Crystal  Space group  Theory  Bulk modulus B0 [GPa]
Mn6AgZnN2  P4/mmm, No. 123  MACE-MPA-0 (machine-learned potential)  124